- a free-standing (011) film of 8 cation layers cut from non-polar orthorhombic (Pbcn) Hf0.5Zr0.5O2, indexed on a 4.9 × 5.7 × 5.2 Å cell, Hf and Zr in alternate planes, with 3 H2O taken up on each face per 38 Å² cell: r²SCAN on r²SCAN+rVV10 geometries (remark: not checked against measurements) formation energy relative to monoclinic P21/c bulk and gas-phase H$_2$O at 0 K 59.5 meV per cation, ΔE$_{bulk}$ of the parent phase relative to the m-phase (P21/c) 107.4 meV per cation